Simulation summary

scalar-relativistic LDA gives an isolated system of one neutral titanium atom and one neutral cadmium atom (ΔE = E_pair − ΣE_atom, lowest electronic state identified) (remark: not checked against measurements) an interatomic potential energy U(r) at r = 1.3 Å of 39.23 eV, an interatomic potential energy U(r) at r = 1.4 Å of 26.31 eV, an interatomic potential energy U(r) at r = 1.5 Å of 17.74 eV, an interatomic potential energy U(r) at r = 1.6 Å of 11.73 eV, an interatomic potential energy U(r) at r = 1.8 Å of 4.900 eV and an interatomic potential energy U(r) at r = 2 Å of 1.664 eV.

scalar-relativistic ωB97M-V predicts that an isolated pair of neutral Be and Cl atoms (lowest electronic state found, relative to the separate atoms) (remark: not checked against measurements) has an interatomic potential energy U(r) at r = 0.07 Å of 8844.5 eV, an interatomic potential energy U(r) at r = 0.1 Å of 5261.5 eV, an interatomic potential energy U(r) at r = 0.125 Å of 3708.4 eV, an interatomic potential energy U(r) at r = 0.15 Å of 2752.1 eV, an interatomic potential energy U(r) at r = 0.2 Å of 1685.1 eV and an interatomic potential energy U(r) at r = 0.25 Å of 1118.8 eV.

scalar-relativistic r2SCAN gives the Cs + Cs system (two neutral atoms in free space) (ΔE = E_pair − ΣE_atom, lowest electronic state identified) (remark: not checked against measurements) an interatomic potential energy U(r) at r = 0.8 Å of 825.5 eV, an interatomic potential energy U(r) at r = 0.9 Å of 539.0 eV, an interatomic potential energy U(r) at r = 1 Å of 361.6 eV, an interatomic potential energy U(r) at r = 1.1 Å of 251.9 eV, an interatomic potential energy U(r) at r = 1.2 Å of 180.7 eV and an interatomic potential energy U(r) at r = 1.3 Å of 132.2 eV.

scalar-relativistic LDA predicts that an isolated system of one neutral potassium atom and one neutral tellurium atom (ΔE = E_pair − ΣE_atom, lowest electronic state identified) (remark: not checked against measurements) has an interatomic potential energy U(r) at r = 0.6 Å of 1007.7 eV, an interatomic potential energy U(r) at r = 0.7 Å of 599.8 eV, an interatomic potential energy U(r) at r = 0.8 Å of 379.5 eV, an interatomic potential energy U(r) at r = 0.9 Å of 252.2 eV, an interatomic potential energy U(r) at r = 1 Å of 171.9 eV and an interatomic potential energy U(r) at r = 1.1 Å of 118.3 eV.

scalar-relativistic LDA gives an isolated pair of neutral Mg and Ar atoms (lowest electronic state found, relative to the separate atoms) (remark: not checked against measurements) an interatomic potential energy U(r) at r = 0.125 Å of 10880.5 eV, an interatomic potential energy U(r) at r = 0.15 Å of 7969.4 eV, an interatomic potential energy U(r) at r = 0.2 Å of 4627.5 eV, an interatomic potential energy U(r) at r = 0.25 Å of 2906.4 eV, an interatomic potential energy U(r) at r = 0.3 Å of 1955.6 eV and an interatomic potential energy U(r) at r = 0.35 Å of 1398.0 eV.

scalar-relativistic r2SCAN gives an isolated system of one neutral phosphorus atom and one neutral technetium atom (ΔE = E_pair − ΣE_atom, lowest electronic state identified) (remark: not checked against measurements; r2SCAN's free Tc atom has a configuration that isn't the lowest in CCSD(T)) an interatomic potential energy U(r) at r = 0.9 Å of 166.9 eV, an interatomic potential energy U(r) at r = 1 Å of 103.1 eV, an interatomic potential energy U(r) at r = 1.1 Å of 63.26 eV, an interatomic potential energy U(r) at r = 1.2 Å of 39.00 eV, an interatomic potential energy U(r) at r = 1.3 Å of 23.50 eV and an interatomic potential energy U(r) at r = 1.4 Å of 13.22 eV.

scalar-relativistic LDA predicts that an isolated pair of neutral Cl and Xe atoms (lowest electronic state found, relative to the separate atoms) (remark: not checked against measurements) has an interatomic potential energy U(r) at r = 2 Å of 3.082 eV, an interatomic potential energy U(r) at r = 2.2 Å of 0.850 eV, an interatomic potential energy U(r) at r = 2.4 Å of -0.153 eV, an interatomic potential energy U(r) at r = 2.6 Å of -0.530 eV and an interatomic potential energy U(r) at r = 2.8 Å of -0.604 eV.

scalar-relativistic LDA predicts that an isolated system of one neutral carbon atom and one neutral vanadium atom (ΔE = E_pair − ΣE_atom, lowest electronic state identified) (remark: not checked against measurements) has an interatomic potential energy U(r) at r = 0.35 Å of 851.2 eV, an interatomic potential energy U(r) at r = 0.4 Å of 611.8 eV, an interatomic potential energy U(r) at r = 0.45 Å of 452.5 eV, an interatomic potential energy U(r) at r = 0.5 Å of 338.0 eV, an interatomic potential energy U(r) at r = 0.6 Å of 185.0 eV and an interatomic potential energy U(r) at r = 0.7 Å of 99.36 eV.

scalar-relativistic CCSD(T) gives an isolated system of one neutral iron atom and one neutral palladium atom (ΔE = E_pair − ΣE_atom, lowest electronic state identified) (remark: not checked against measurements; less sure, as one determinant describes the pair poorly) an interatomic potential energy U(r) at r = 1.2 Å of 45.22 eV, an interatomic potential energy U(r) at r = 1.5 Å of 10.33 eV and an interatomic potential energy U(r) at r = 1.6 Å of 5.473 eV.

scalar-relativistic PBE0 predicts that an isolated system of one neutral tin atom and one neutral lead atom (ΔE = E_pair − ΣE_atom, lowest electronic state identified) (remark: not checked against measurements) has an interatomic potential energy U(r) at r = 0.4 Å of 8867.2 eV, an interatomic potential energy U(r) at r = 0.45 Å of 6221.2 eV, an interatomic potential energy U(r) at r = 0.5 Å of 4521.2 eV, an interatomic potential energy U(r) at r = 0.6 Å of 2552.5 eV, an interatomic potential energy U(r) at r = 0.7 Å of 1484.5 eV and an interatomic potential energy U(r) at r = 0.8 Å of 894.1 eV.

scalar-relativistic PBE0 predicts that an isolated pair of neutral Sn and Ta atoms (lowest electronic state found, relative to the separate atoms) (remark: not checked against measurements) has an interatomic potential energy U(r) at r = 0.9 Å of 437.8 eV and an interatomic potential energy U(r) at r = 1 Å of 277.0 eV.

scalar-relativistic ωB97M-V gives an isolated system of one neutral neon atom and one neutral nickel atom (ΔE = E_pair − ΣE_atom, lowest electronic state identified) (remark: not checked against measurements) an interatomic potential energy U(r) at r = 0.15 Å of 9543.2 eV, an interatomic potential energy U(r) at r = 0.2 Å of 5418.4 eV, an interatomic potential energy U(r) at r = 0.25 Å of 3404.0 eV, an interatomic potential energy U(r) at r = 0.3 Å of 2301.5 eV, an interatomic potential energy U(r) at r = 0.35 Å of 1554.1 eV and an interatomic potential energy U(r) at r = 0.4 Å of 1063.3 eV.